{"compound": "low-density non-crystalline InGaZnO4 (mass density 5.24 g/cm³)", "system": "O atom (bonded to 1 In and 2 Ga; 2.90 Å from the defect) at an O vacancy holding two H (charge 0; as two H on metals; the missing O was bonded to 2 Ga and 2 Zn; nearest metals Ga at 1.8 Å, Zn at 2.1 Å, Ga at 2.7 Å, Zn at 2.7 Å and Zn at 3.6 Å)", "method": "LAK on r2SCAN geometries", "remark": "such values missed their lab check; a learned potential made the glass; includes a lasting rearrangement of the glass", "oxygen-17 quadrupolar coupling C_Q [MHz]": 4.15}